First-principles data

Within r2SCAN+rVV10, tetragonal (P42/nmc) Hf0.5Zr0.5O2 with Gd on 6.25% of the cation sites and compensating vacancies on 1.56% of the O sites (clamped to the polar phase's (001) plane at +2% biaxial strain, in its own lowest orientation, one quasi-random Hf15Zr15Gd2O63 cell) (remark: this method missed its lab check; the tetragonal cell is distorted, and is tetragonal only on average) is found to have a total energy difference with respect to the Pca2_1 ferroelectric film of -21.1 meV per formula unit. Within r2SCAN+rVV10 on rescaled r2SCAN geometries, a F_i center in hexagonal TiB2 (P6/mmm) (in equilibrium with HF and H2 at 1 bar each, compound phases excluded) (remark: not checked against measurements) is found to have a log₁₀ solubility of F (F/host atomic ratio) at 100 °C of -91.7, a log₁₀ solubility of F (F/host atomic ratio) at 400 °C of -53.1 and a log₁₀ solubility of F (F/host atomic ratio) at 800 °C of -35.1. Ca on Hf's site next to S on O's site in monoclinic HfO2 (P21/c) (charge -1, spin 1/2, on the O site with 3 Hf at a mean 2.08 Å, about C1 symmetry, nucleus: S with 2 O at 2.35 to 2.57 Å, 3 Hf at 2.43 to 2.75 Å and 1 Ca at 2.90 Å, part of the defect and with the most spin) was studied in r2SCAN on HSE06 geometries (remark: this charge is never the stable one; the isotropic part lacks core polarization), where its isotropic ³³S hyperfine constant equals 51.2 MHz and its anisotropic ³³S hyperfine parameter b (A∥ = a + 2b) equals 60.3 MHz. Within rev-vdW-DF2//r2SCAN+rVV10, C2H4 adsorption on Ge(100)-2×1 with a single Cl on each atom of every dimer (adsorbed as the whole molecule, 0.78 per square nanometre) (remark: not checked against measurements; at best metastable, as a reacted form is lower in r2SCAN+rVV10) is found to have a ΔE_ads (negative means binding) of -0.14 eV. A Ga vacancy (charge -3; 3.4 Å into the GaN from the interface at the Ga face (0001) of GaN; nearest its centre are N at 2.1 Å, N at 2.2 Å and N at 2.2 Å) in a stack of Al2O3 on GaN(0001) was studied in PBEsol on HSE06 geometries (remark: atoms' shifts narrowly missed their lab check; one small model of the interface; the glass has partly ordered; includes a wider rearrangement of the stack), where its defect-caused initial-state shift of the Ga 2p binding energy averaged over the 3 atoms 3.2 Å from the defect's center that form the 3rd highest-valued of 3 sorts there equals -1.27 eV, its initial-state Ga 2p binding-energy shift caused by the defect, mean over 2 atoms 3.2 Å from the defect's centre, the 2nd highest in value of 3 sorts there equals -1.21 eV, its defect-induced initial-state Ga 2p binding-energy shift for one atom 3.2 Å from the defect center (highest value among 3 site types at that distance) equals -1.10 eV and its N 1s ΔBE due to the defect (initial state, single atom, r = 3.3 Å from the defect centre) equals -1.02 eV. Within r2SCAN+rVV10//rev-vdW-DF2, the overall reaction W(CO)6(g) + 6 H2O(g) → W(s) + 6 CO2(g) + 6 H2(g) (remark: this method missed its lab check, putting depositions too far uphill) is found to have a reaction energy without zero-point or thermal corrections of 0.61 eV, a free energy change of the reaction at 200 °C, 1 bar of each gas of -2.69 eV, a free energy change of the reaction at 300 °C, 1 bar of each gas of -3.16 eV and a free energy change of the reaction at 400 °C, 1 bar of each gas of -3.65 eV. Within HISS + transition-state theory with a kT/h prefactor, SiO2/GaN(1-100) interface with a nearby nitrogen vacancy (6.2 Å into the GaN from interface 1, total charge +2, reaction: H in the N vacancy → the vacancy + H on a nearby anion) (remark: one path at one site in one model; a higher saddle may be missing; not checked against measurements) is found to have a base-10 logarithm of the zero-point-corrected forward rate in s⁻¹ at 125 °C of -18.9, a base-10 logarithm of the zero-point-corrected forward rate in s⁻¹ at 400 °C of -5.7, a log10 of the backward rate constant in s⁻¹, including ZPE correction, at 125 °C of -0.3 and a log10 of the backward rate constant in s⁻¹, including ZPE correction, at 400 °C of 5.3. The etch reaction LaF3(s) + 2 CH3CN(g) → LaF3(CH3CN)2(g) of LaF3 (bulk) (P-3c1) was studied in RPBE//r2SCAN+rVV10 (remark: only r2SCAN+rVV10 has a lab check's verdict), where its total reaction energy per atom removed equals 1.40 eV. An Ag_i center in beta-Si3N4 (charge -2, spin 1/2, about Cs symmetry, nucleus: N with 3 Si at 1.73 to 1.77 Å, 3.38 Å from the atom with the most spin, mean of 2 alike) was studied in DD-PBE0 on HSE06 geometries (remark: this charge is never the stable one), where its isotropic ¹⁴N hfcc equals 8.29 MHz, its ¹⁴N anisotropic hyperfine constant b (A∥ = a + 2b) equals 1.23 MHz, its ¹⁴N nuclear quadrupole coupling constant equals -2.31 MHz and its Voronoi atomic spin population ρ equals 0.028 electrons. Within r2SCAN-D4//rev-vdW-DF2, solid Cr(C9H10S)(CO)3 (C9H10S has SMILES CC1SCc2ccccc21) (crystal of discrete molecules, P21, 2 f.u. per primitive cell) (remark: the same calculation in rev-vdW-DF2 missed its lab check on differences between like compounds) is found to have a static-lattice sublimation energy of 114.3 kJ mol⁻¹, an enthalpy of sublimation at 298 K of 108.7 kJ mol⁻¹ and a D4 contribution to ΔE_sub (static) of 61.0 kJ mol⁻¹. Within PBEsol with spin-orbit coupling, single-layer SnS-type SnSiSe2 with upper Si/Se and lower Sn/Se atoms (energy-minimized from a polar starting model) (remark: not checked against measurements; another form is lower than the polar one) is found to have a valence band top relative to E_vac above the layer, at k = 0.80 k_X on Γ–X of -4.634 eV and a conduction band edge E_c at 0.85 of the Γ–Y distance from the zone center, relative to the vacuum level on the upper side of -4.162 eV. Within DD-PBE0 on HSE06 geometries, Ca on Ga's site next to Ge on Ga's site in wurtzite GaN (P63mc) (charge +1, spin 1/2, about C1 symmetry, nucleus: Ge with 4 N at 1.83 to 1.89 Å, part of the defect, 4.92 Å from the atom with the most spin) is found to have a ⁷³Ge quadrupolar coupling constant of 15.6 MHz and a Voronoi atomic spin population ρ of 0.000 electrons. An O atom (bonded to 3 In and 1 Zn; 2.97 Å from the defect) at an O vacancy holding one H (charge -1; as H on metal; the missing O was bonded to 4 In; nearest metals In at 1.7 Å, In at 2.4 Å, In at 2.5 Å, In at 2.5 Å and Zn at 2.8 Å) in amorphous In-Zn mixed oxide with a molar In-to-Zn ratio of 2:1 was studied in HSE06 on r2SCAN geometries (remark: such values missed their lab check; a learned potential made the glass; it may ionize in a larger cell; metals trap two of the electrons, and in HSE06 such forms are almost never as stable as charge +1; includes a lasting rearrangement of the glass), where its ¹⁷O C_Q equals 1.84 MHz. Within RPBE on r2SCAN geometries, a recoil event initiated on the nitrogen sublattice of Si2N2O (sinoite-type, c < b < a setting, 3-coordinated by Si, 200-atom cell, T = 0 K, PKA direction ~3° from [-100], 76° from the closest bond direction, passing 0.2 Å from the N atom 3.9 Å ahead, one run, E_PKA = 18.8 eV) (remark: not checked against measurements) is found to have a stored defect energy after relaxation of 7.49 eV. Within r2SCAN, the recoil ejection of H from the surface of Si(100)-(2×1), with one NH2 and one H on each dimer, and every NH2 on the same side of the row (kick along the outward normal to the H atom, which has 1 H-Si bond to the surface and lies 0.89 Å below the highest atom, 1.18 nm² cell at 0 K) is found to have a H–Si distance (bond to the surface, before recoil) of 1.50 Å and a Bader charge on the kicked H atom before the kick of -0.62 e. an O vacancy near the interface of Al2O3 on Ga-terminated GaAs(001) (5.9 Å into the amorphous Al2O3 from interface 2, the lower cation-terminated (001) face of GaAs against Al2O3, at a site bonded to 3 Al) was studied in TASK (remark: one site in one model; shallow levels aren't counted; includes a wider rearrangement of the stack; a lower structure may be missing), where its charge state with minimum formation energy at the GaAs VBM equals 2 e and its stable charge state for the Fermi level at the GaAs conduction band minimum equals 0.00 e. Al(CH3)3 adsorbed on the mixed aluminum/iridium-terminated (110) face of IrAl already covered with 7.8 chlorine atoms per square nanometer (slab cell with a surface area of 1.02 nm²) was studied in RPBE//rev-vdW-DF2 (remark: the same calculation in rev-vdW-DF2 missed its lab check on clean surfaces; the layer rearranges into a higher form than its reference, and a lower one may exist; it may split as it lands; a bond is so stretched that an adsorbate may be little more than its pieces; an adsorbed state may be short-lived; it binds differently on the clean surface), where its shift in adsorption energy vs. the clean surface (positive if weaker) equals 1.14 eV. Within harmonic transition-state theory on rev-vdW-DF2, the bond scission of adsorbed CH3CH2CH3 that gives CH3CH2CH2* and H* on rhodium (100) (remark: this method missed its lab check on barriers) is found to have a log10 k_fwd (s⁻¹) at 200 °C of 8.6, a log10 k_fwd (s⁻¹) at 300 °C of 9.2, a log10 k_fwd (s⁻¹) at 400 °C of 9.6, a 300 °C reverse rate constant per site at unit coverages, log10(k/s⁻¹) of 8.2 and a log10 of the reaction probability per gas-surface collision at 300 °C of -2.2. Within PBE0-D3(BJ)//ωB97X-D3(BJ), the reactant complex of the gas-phase ligand exchange Ni(CH2CHCH2)Cp + Al(N(CH3)2)3 → Ni(N(CH3)2)Cp + Al(CH2CHCH2)(N(CH3)2)2 (singlet) (remark: not checked against measurements) is found to have an enthalpy relative to the separated reactants at 298 K of -30.5 kJ mol⁻¹. Within r2SCAN+rVV10, a regular C-C bond near the interface of SiO2 on the polar faces of 4H-SiC (model 4) (1.1 Å into the 4H-SiC from interface 1, the Si face, (0001), of 4H-SiC against SiO2, total charge 0, reaction: C-C + H2S → C-SH + H-C) (remark: one path at one site in one model; an end point may not be fully relaxed; not checked against measurements) is found to have an energy of the reaction-path starting point relative to the neutral site and H2S at infinite separation of 0.98 eV. Within PBEsol ΔSCF on HSE06 geometries, an Al atom (bonded to 5 O at 1.76 to 1.90 Å; 4.6 Å from the defect's centre; 3.3 Å into the amorphous Al2O3 from the other interface) at an O vacancy with added H (charge +3; 3.7 Å into the amorphous Al2O3 from the interface) in a stack of a-Al2O3 on a-InGaZn4O7 (remark: atoms' shifts narrowly missed their lab check; one small model of the interface; includes a wider rearrangement of the stack; atoms move off their sites; the passivant doesn't stay bonded at the defect; a lower structure may be missing; the frozen core made Al's shifts 12% off in test molecules) is found to have an Al 2p BE shift (reference: mean peak position inside the amorphous Al2O3, defect absent) of 0.91 eV, an aluminum 2p chemical shift excluding final-state screening, referred to the average photoemission line inside the amorphous Al2O3 film without the defect of 0.92 eV and a core-hole relaxation contribution to the Al 2p chemical shift vs. the defect-free a-Al2O3 interior average of -0.01 eV. the second TS in the aqueous Si-O bond-breaking reaction between H3PO4 and the Si(OSiH3)F2-OSiH3 cluster model of SiO2 (no further explicit waters, etchant at 1 mol/L, associative path; at this point: Si-O breaks and H transfer) was studied in B3LYP-D4/C-PCM, where its silicon–oxygen separation along the bond to the leaving group equals 1.834 Å and its modulus of the imaginary frequency ω_i equals 631 cm-1. A kink in the A step (close-packed, with a square microfacet) on the (111) surface of Pt (Fm-3m) (unreconstructed, from the vicinal (659) surface with kinks 9.7 Å apart and terraces 9.1 Å wide) was studied in LDA on rescaled PBEsol geometries (remark: the same calculation in r2SCAN+rVV10 missed its lab check), where its formation energy per kink equals 198 meV, its mean thermal kink spacing x_0 (independent-kink estimate, 25 °C) equals 300 nm, its mean thermal kink spacing x_0 (independent-kink estimate, 200 °C) equals 18 nm and its mean thermal kink spacing x_0 (independent-kink estimate, 400 °C) equals 4.5 nm. A Mg_Sc center in cubic Sc2O3 (scandium site having 6 oxygen neighbours, mean distance 2.12 Å, excess of spin-up over spin-down worth 2 μB at charge +1 and 1 μB at charge 0) was studied in HISS (remark: the same atoms are lower as another defect), where its mass-weighted displacement ΔQ between charge states +1 and 0 equals 2.25 amu^½ Å and its maximum ionic displacement between the +1 and 0 charge states equals 0.22 Å. Within RPBE on rescaled r2SCAN geometries, B bound to the Hf vacancy in cubic HfC (Fm-3m) (B with 4 C neighbours, host C displaced off lattice sites, vacancy formation included, B from B2H6 releasing H2, removed Hf referenced to the pure element) (remark: not checked against measurements) is found to have a solution energy without ZPE correction of 6.55 eV and a zero-point-corrected dissolution energy (zero-point term from r²SCAN) of 6.22 eV. A recoil event initiated on the tungsten sublattice of WS2 (2H stacking, 6 S nearest neighbours, 0 K, 150-atom cell with r2SCAN+rVV10 lattice parameters, initial velocity roughly 3° from [10-10], at 65° to a bond, line of flight passing 1.4 Å from the W atom 2.8 Å ahead) was studied in r2SCAN molecular dynamics, where its maximum excursion d_max of the primary knock-on atom (PKA) following a recoil of 6.91 eV equals 0.88 Å, its maximum excursion d_max of the primary knock-on atom (PKA) following a recoil of 11.9 eV equals 1.28 Å, its maximum excursion d_max of the primary knock-on atom (PKA) following a recoil of 17.2 eV equals 1.89 Å, its maximum excursion d_max of the primary knock-on atom (PKA) following a recoil of 20.6 eV equals 1.97 Å, its maximum excursion d_max of the primary knock-on atom (PKA) following a recoil of 24.8 eV equals 2.09 Å and its maximum excursion d_max of the primary knock-on atom (PKA) following a recoil of 29.7 eV equals 2.30 Å. Within PBEsol, the band of the bend of OH bonded to two Al and Ti (mixed with the bend of OH bonded to two Al; the 3rd highest in wavenumber of 4 such; one mode per cell) at the reacting site after the step O-SiMe3* + TiCl4 → O-TiCl3* + SiMe3Cl (earlier: SiMe3(NMe2) binds at O-H and loses NMe2 as HNMe2) on hydroxylated α-Al2O3(0001) (15.3 bridging OH/nm²) (1.4 nm² per periodic cell) (remark: not checked against measurements; the product may have lower forms) is found to have an I_IR per cell (E ⊥ surface) of 84 km/mol. Within r2SCAN on r2SCAN+rVV10 geometries, the reaction Ta-O + HBr → Ta-Br + H-O of one molecule with one Ta-O bond in Ta2O5 (amorphous) (single reaction site picked for a low TS: breaking bond 1.89 Å, first shell of attacked Ta 5 O, first shell of leaving O 2 Ta, angle at leaving atom 160°) (remark: the same calculation in r2SCAN+rVV10 missed its lab check on reaction energies; a learned potential made the glass; the search is unsure in glasses with a metal; the molecule splits at another bond first; the attacked bond doesn't fully break) is found to have an E(product) − E(empty glass) − E(free molecule) of 0.61 eV. Cr diffusing by the vacancy mechanism in hexagonal Pd2Si (P-62m) (replacing palladium, with a palladium-site vacancy as its partner) was studied in r2SCAN, where its net Bader charge of the Cr atom in the transition state equals 0.92 e, its Cr magnetic moment at the saddle point equals 3.63 μB, its relaxation volume at the saddle point equals 5.1 Å3, its closest Cr-Si contact in the saddle-point configuration equals 2.63 Å and its closest Cr-Pd contact in the saddle-point configuration equals 2.79 Å. Within r2SCAN ΔSCF on r2SCAN+rVV10 geometries, a Si atom (in C3H9Si; bonded to 3 C, and to O of the surface) of reacted SiMe3Cl (split into C3H9Si (on O) and Cl (on Sn)) on pristine (110) facet of rutile-type SnO2 (adsorbed at a surface density of 0.78 × 10¹⁴ per cm²) (remark: its lab check passed, but had no case like this; other products may be lower) is found to have a binding energy E_b of the silicon 2p3/2 level with respect to the vacuum level of the surface without adsorbates (calibrated to one measured line) of 106.65 eV. Within r2SCAN ΔSCF, Nb on Zr's site next to Y on Zr's site in monoclinic ZrO2 (P21/c) (charge 0, atom: Y with 7 O at 2.16 to 2.33 Å, part of the defect) (remark: such values missed their lab check, which had only other elements) is found to have an Y 3d binding energy minus that of yttrium substituting for zirconium in charge state -1 of 0.28 eV, an initial-state term of ΔE_B(Y 3d) (reference: Y on the Zr site, defect charge -1) of 0.29 eV and a final-state contribution to the Y 3d core-level shift relative to Y on the Zr site in charge state -1 of -0.01 eV. Os on Al's site in wurtzite AlN (P63mc) (charge -1, spin 1, about C3v symmetry, nucleus: N with 4 Al at 1.86 to 1.90 Å, 4.79 Å from the atom with the most spin, mean of 6 alike) was studied in r2SCAN on HSE06 geometries (remark: in a test radical the isotropic part was over 25% off the all-electron value), where its isotropic ¹⁴N hfcc equals 1.62 MHz and its ¹⁴N anisotropic hyperfine constant b (A∥ = a + 2b) equals 0.22 MHz.